Computed values

With r2SCAN+rVV10, we obtain for monoclinic Be3ZnSTe2Se (Cm) a hole mass (harmonic mean over directions) of 0.327 m_e, a shear modulus (Hill average) of 42.88 GPa, a Young's modulus (Hill average) of 106.7 GPa, a highest zone-centre vibration of the computed cell of 557.1 cm⁻¹ and an energy of mixing from Be3ZnSSe3 and Be3ZnSTe3 in the R3m structure of 21.40 meV/atom.